Computed values

Task: estimate the r2SCAN meta-GGA result for Cu₄Sn₃Bi in Pmm2.
Answer: formation energy 0.06 eV/atom